Computed values

Mn₃BaAs₃ (P6₃/m, #176), (101̄0) slab, 15.0 Å thick film / r2SCAN meta-GGA / electronic density of states near the Fermi level (within about 0.2 eV) 0.485 states/eV per atom / spin polarisation of the electronic states near the Fermi level 12.30 % / largest on-site spin moment 3.984 μ_B
Ir₈Hf (I4/mmm, #139), (100) slab, 8.2 Å thick film / r2SCAN meta-GGA / electronic density of states near the Fermi level (within about 0.2 eV) 1.255 states/eV per atom
CuY₂Te, (010) slab, slab thickness of about 11 Å, indexed in the ordered cell, Te atoms nearest the surface replaced with S / GAM / electronic density of states near the Fermi level (within about 0.2 eV) 1.000 states/eV per atom
Rh₃Ir (Pm3̄m, #221), (111) slab, 6.6 Å thick film / HSE06 hybrid DFT / electronic density of states near the Fermi level (within about 0.2 eV) 1.003 states/eV per atom
CuV₄Te₈ (F4̄3m, #216), (001) slab, 16.1 Å thick film / DFT (PBEsol) / electronic density of states near the Fermi level (within about 0.2 eV) 0.584 states/eV per atom / spin polarisation of the electronic states near the Fermi level 28.15 % / largest on-site spin moment 1.576 μ_B
InAl2PSb2 (P3m1) / rev-vdW-DF2 / electronic density of states near the Fermi level (within about 0.2 eV) 0.045 states/eV per atom
AlGa₂MgCa, (100) slab, t ≈ 11 Å, outermost Al atoms replaced with In / DFT (PBEsol) / electronic density of states near the Fermi level (within about 0.2 eV) 0.438 states/eV per atom
Ga₅Mn₂ (P4/mbm, #127), (100) slab, 8.7 Å thick film / DFT (PBEsol) / electronic density of states near the Fermi level (within about 0.2 eV) 0.476 states/eV per atom / spin polarisation of the electronic states near the Fermi level -29.22 % / largest on-site spin moment 2.850 μ_B
CuPd₄ (I4/mmm, #139) / BEEF-vdW / electronic density of states near the Fermi level (within about 0.2 eV) 1.642 states/eV per atom
Mn₂TiSb (Fm3̄m, #225), (110) slab, 4.2 Å thick film / PBEsol+SOC (remark: doubtful) / electronic density of states near the Fermi level (within about 0.2 eV) 0.801 states/eV per atom / largest on-site spin moment 2.029 μ_B / largest orbital moment magnitude on any atom 0.022 μ_B
AgSn4Se5 (I4/m) / BEEF-vdW / electronic density of states near the Fermi level (within about 0.2 eV) 0.333 states/eV per atom
GaNi₂Ge₂ (Pmmn, #59) / OFR2 / electronic density of states near the Fermi level (within about 0.2 eV) 0.345 states/eV per atom
Ag₅Pt₆ (C2/m, #12), (100) slab, 22.1 Å thick film / vdW-DF-C09 / electronic density of states near the Fermi level (within about 0.2 eV) 0.758 states/eV per atom
Au₃Pt (Pmmm, #47), (110) slab, 9.3 Å thick film / HSE06 hybrid DFT / electronic density of states near the Fermi level (within about 0.2 eV) 0.298 states/eV per atom
La₂BaSe₃ (P3̄m1, #164) / HSE06 hybrid DFT / electronic density of states near the Fermi level (within about 0.2 eV) 0.346 states/eV per atom
BaIrGa2 (P63/mmc) / r2SCAN meta-GGA / electronic density of states near the Fermi level (within about 0.2 eV) 0.713 states/eV per atom